Computed values

hybrid DFT (HSE06) run on Lu3AlO6 (Cmc21) finished: largest Lu–ligand distance in the first coordination shell = 2.532 Å